First-principles data

Q: What does r²SCAN give for SrIr2Ga2 (Fddd)?
A: The volume-normalised absorption cross-section of a small spherical particle in water over 400–700 nm is 15 μm²/μm³ and the volume-normalised absorption cross-section of a small spherical particle in water over 700–1350 nm is 6.5 μm²/μm³.